[PET-OMat-S (machine-learned potential)] rhombohedral Al2Ga3In2P7 (R3m): polycrystalline shear modulus in the Voigt-Reuss-Hill approximation = 41.43 GPa, VRH Young's modulus = 104.2 GPa, second-order elastic constant C11 = 132.1 GPa, second-order elastic constant C12 = 43.17 GPa, second-order elastic constant C13 = 36.30 GPa, second-order elastic constant C33 = 149.1 GPa
[HISS] cubic B3N6NaSr4 (Im-3m): polycrystalline shear modulus in the Voigt-Reuss-Hill approximation = 45.88 GPa, VRH Young's modulus = 115.8 GPa, second-order elastic constant C11 = 163.5 GPa, second-order elastic constant C12 = 40.22 GPa, second-order elastic constant C44 = 37.59 GPa, Poisson's ratio from the Hill-averaged bulk and shear moduli = 0.263
[MACE-MPA-0 (machine-learned potential)] monoclinic CdHgMg2Se4 (Cm): polycrystalline shear modulus in the Voigt-Reuss-Hill approximation = 15.30 GPa, VRH Young's modulus = 40.88 GPa, largest normal-mode wavenumber at the simulation cell's Brillouin-zone center = 261.6 cm-1, enthalpy of mixing ΔH_mix from the Cm end members MgCdSe2 and MgHgSe2 = -0.638 meV/atom, Poisson's ratio from the Hill-averaged bulk and shear moduli = 0.336, longitudinal wave speed c_L in a polycrystal = 3.562 km/s
[MACE-MPA-0 (machine-learned potential)] RhPtNi2Ge2 (P4mm): polycrystalline shear modulus in the Voigt-Reuss-Hill approximation = 31.51 GPa, VRH Young's modulus = 89.26 GPa, second-order elastic constant C11 = 214.6 GPa, second-order elastic constant C12 = 166.1 GPa, second-order elastic constant C13 = 143.3 GPa, second-order elastic constant C33 = 272.7 GPa
[PET-MAD-S 1.6 (machine-learned potential)] tetragonal Br4Cs2Mg (I4/mmm): polycrystalline shear modulus in the Voigt-Reuss-Hill approximation = 7.56 GPa, VRH Young's modulus = 19.72 GPa, second-order elastic constant C11 = 32.65 GPa, second-order elastic constant C12 = 8.41 GPa, second-order elastic constant C13 = 9.07 GPa, second-order elastic constant C33 = 32.48 GPa
[PET-OMat-S (machine-learned potential)] monoclinic Ag2Co8Nb5Ti (P2/m): polycrystalline shear modulus in the Voigt-Reuss-Hill approximation = 51.84 GPa, VRH Young's modulus = 141.5 GPa, largest normal-mode wavenumber at the simulation cell's Brillouin-zone center = 272.4 cm-1, enthalpy of mixing ΔH_mix from the R-3m end members Ti3Co4Ag and Nb3Co4Ag = -6.189 meV/atom, Poisson's ratio from the Hill-averaged bulk and shear moduli = 0.365, longitudinal wave speed c_L in a polycrystal = 5.255 km/s
[MACE-MPA-0 (machine-learned potential)] rhombohedral O8Rb2Se2Sr (R-3m): polycrystalline shear modulus in the Voigt-Reuss-Hill approximation = 9.59 GPa, VRH Young's modulus = 26.10 GPa, second-order elastic constant C11 = 42.71 GPa, second-order elastic constant C12 = 33.44 GPa, second-order elastic constant C13 = 18.51 GPa, second-order elastic constant C33 = 54.49 GPa
[PET-MAD-S 1.6 (machine-learned potential)] tetragonal Al6GaInRh8 (I4/mmm): polycrystalline shear modulus in the Voigt-Reuss-Hill approximation = 93.05 GPa, VRH Young's modulus = 237.5 GPa, largest normal-mode wavenumber at the simulation cell's Brillouin-zone center = 372.6 cm-1, enthalpy of mixing ΔH_mix from the P4/mmm end members Rh4GaAl3 and Rh4InAl3 = 2.607 meV/atom, Poisson's ratio from the Hill-averaged bulk and shear moduli = 0.276, longitudinal wave speed c_L in a polycrystal = 5.827 km/s
[PET-OMat-S (machine-learned potential)] orthorhombic AlFe9Ga2 (Immm): polycrystalline shear modulus in the Voigt-Reuss-Hill approximation = 41.88 GPa, VRH Young's modulus = 111.9 GPa, largest normal-mode wavenumber at the simulation cell's Brillouin-zone center = 359.2 cm-1, enthalpy of mixing ΔH_mix from the Fm-3m end members Fe3Ga and Fe3Al = -1.126 meV/atom, Poisson's ratio from the Hill-averaged bulk and shear moduli = 0.337, longitudinal wave speed c_L in a polycrystal = 4.662 km/s
[EAM (force field)] monoclinic Co2Ni4Pt3 (C2/m): polycrystalline shear modulus in the Voigt-Reuss-Hill approximation = 57.61 GPa, VRH Young's modulus = 157.9 GPa, Poisson's ratio from the Hill-averaged bulk and shear moduli = 0.370, longitudinal wave speed c_L in a polycrystal = 4.396 km/s, v_t (polycrystal) = 1.994 km/s, elastic Debye temperature θ_D = 292.8 K
[MACE-MPA-0 (machine-learned potential)] Al8C2S5O3 (P1): polycrystalline shear modulus in the Voigt-Reuss-Hill approximation = 39.78 GPa, VRH Young's modulus = 102.7 GPa, largest normal-mode wavenumber at the simulation cell's Brillouin-zone center = 737.9 cm-1, Poisson's ratio from the Hill-averaged bulk and shear moduli = 0.290, longitudinal wave speed c_L in a polycrystal = 7.299 km/s, v_t (polycrystal) = 3.969 km/s
[MACE-MPA-0 (machine-learned potential)] Ti3Ir2NiGa3 (P-62m): polycrystalline shear modulus in the Voigt-Reuss-Hill approximation = 64.68 GPa, VRH Young's modulus = 169.1 GPa, second-order elastic constant C11 = 240.9 GPa, second-order elastic constant C12 = 115.5 GPa, second-order elastic constant C13 = 107.2 GPa, second-order elastic constant C33 = 186.3 GPa
[SevenNet-0 (machine-learned potential)] orthorhombic Al3Ge2Mn3Si (Fmm2): polycrystalline shear modulus in the Voigt-Reuss-Hill approximation = 46.52 GPa, VRH Young's modulus = 126.3 GPa, largest normal-mode wavenumber at the simulation cell's Brillouin-zone center = 370.9 cm-1, enthalpy of mixing ΔH_mix from the I4mm end members MnAlSi and MnAlGe = 8.353 meV/atom, Poisson's ratio from the Hill-averaged bulk and shear moduli = 0.357, longitudinal wave speed c_L in a polycrystal = 5.947 km/s
[PET-MAD-S 1.6 (machine-learned potential)] orthorhombic Cd5Hg6Se4Te8Zn (Fmm2): polycrystalline shear modulus in the Voigt-Reuss-Hill approximation = 14.51 GPa, VRH Young's modulus = 39.03 GPa, largest normal-mode wavenumber at the simulation cell's Brillouin-zone center = 182.8 cm-1, enthalpy of mixing ΔH_mix from the Pmm2 end members Hg3Zn3Se2Te4 and Hg3Cd3Se2Te4 = -0.068 meV/atom, Poisson's ratio from the Hill-averaged bulk and shear moduli = 0.345, longitudinal wave speed c_L in a polycrystal = 3.020 km/s
[MACE-MPA-0 (machine-learned potential)] cubic O8Pd5 (F-43m): polycrystalline shear modulus in the Voigt-Reuss-Hill approximation = 18.83 GPa, VRH Young's modulus = 53.42 GPa, second-order elastic constant C11 = 120.9 GPa, second-order elastic constant C12 = 102.9 GPa, second-order elastic constant C44 = 30.81 GPa, largest normal-mode wavenumber at the simulation cell's Brillouin-zone center = 507.4 cm-1
[PET-OMat-S (machine-learned potential)] KRhS2 (C2/m): polycrystalline shear modulus in the Voigt-Reuss-Hill approximation = 36.11 GPa, VRH Young's modulus = 91.53 GPa, Poisson's ratio from the Hill-averaged bulk and shear moduli = 0.268, longitudinal wave speed c_L in a polycrystal = 5.236 km/s, v_t (polycrystal) = 2.950 km/s, elastic Debye temperature θ_D = 356.3 K
[PET-OMat-S (machine-learned potential)] tetragonal Ni3PtTa8 (P422): polycrystalline shear modulus in the Voigt-Reuss-Hill approximation = 80.72 GPa, VRH Young's modulus = 215.0 GPa, largest normal-mode wavenumber at the simulation cell's Brillouin-zone center = 335.0 cm-1, enthalpy of mixing ΔH_mix from the I4/mcm end members Ta2Ni and Ta2Pt = -1.941 meV/atom, Poisson's ratio from the Hill-averaged bulk and shear moduli = 0.332, longitudinal wave speed c_L in a polycrystal = 4.539 km/s
[PET-OMat-S (machine-learned potential)] triclinic Cd3S4Se2Zn3 (P1): polycrystalline shear modulus in the Voigt-Reuss-Hill approximation = 22.16 GPa, VRH Young's modulus = 58.58 GPa, largest normal-mode wavenumber at the simulation cell's Brillouin-zone center = 294.6 cm-1, Poisson's ratio from the Hill-averaged bulk and shear moduli = 0.322, longitudinal wave speed c_L in a polycrystal = 4.245 km/s, v_t (polycrystal) = 2.176 km/s
[GFN1-xTB (tight binding)] monoclinic SSeZr2 (Pc): polycrystalline shear modulus in the Voigt-Reuss-Hill approximation = 31.10 GPa, VRH Young's modulus = 79.56 GPa, largest normal-mode wavenumber at the simulation cell's Brillouin-zone center = 220.3 cm-1, enthalpy of mixing ΔH_mix from the I41md end members ZrS and ZrSe = -11.77 meV/atom, Poisson's ratio from the Hill-averaged bulk and shear moduli = 0.279, longitudinal wave speed c_L in a polycrystal = 4.178 km/s
[PET-OMat-S (machine-learned potential)] monoclinic Br2ClRbTl2 (Cm): polycrystalline shear modulus in the Voigt-Reuss-Hill approximation = 6.82 GPa, VRH Young's modulus = 17.76 GPa, largest normal-mode wavenumber at the simulation cell's Brillouin-zone center = 128.2 cm-1, enthalpy of mixing ΔH_mix from the P-3m1 end members Tl3ClBr2 and Rb3ClBr2 = -0.631 meV/atom, Poisson's ratio from the Hill-averaged bulk and shear moduli = 0.302, longitudinal wave speed c_L in a polycrystal = 2.207 km/s
[PET-MAD-S 1.6 (machine-learned potential)] AgAuCu12Ga2 (Imm2): polycrystalline shear modulus in the Voigt-Reuss-Hill approximation = 45.67 GPa, VRH Young's modulus = 122.6 GPa, largest normal-mode wavenumber at the simulation cell's Brillouin-zone center = 235.1 cm-1, enthalpy of mixing ΔH_mix from the P-6m2 end members AuCu6Ga and AgCu6Ga = -0.158 meV/atom, Poisson's ratio from the Hill-averaged bulk and shear moduli = 0.342, longitudinal wave speed c_L in a polycrystal = 4.380 km/s
[SevenNet-0 (machine-learned potential)] tetragonal Ba3O7Ta2 (I4/mmm): polycrystalline shear modulus in the Voigt-Reuss-Hill approximation = 49.77 GPa, VRH Young's modulus = 129.3 GPa, second-order elastic constant C11 = 212.8 GPa, second-order elastic constant C12 = 57.20 GPa, second-order elastic constant C13 = 66.77 GPa, second-order elastic constant C33 = 163.1 GPa
[PBEsol] MnB2TiO6 (R-3): polycrystalline shear modulus in the Voigt-Reuss-Hill approximation = 75.66 GPa, VRH Young's modulus = 194.1 GPa, second-order elastic constant C11 = 325.1 GPa, second-order elastic constant C12 = 105.4 GPa
[PET-OMat-S (machine-learned potential)] tetragonal CuFeHf2 (P4/mmm): polycrystalline shear modulus in the Voigt-Reuss-Hill approximation = 45.99 GPa, VRH Young's modulus = 123.9 GPa, second-order elastic constant C11 = 196.5 GPa, second-order elastic constant C12 = 94.22 GPa, second-order elastic constant C13 = 112.3 GPa, second-order elastic constant C33 = 182.8 GPa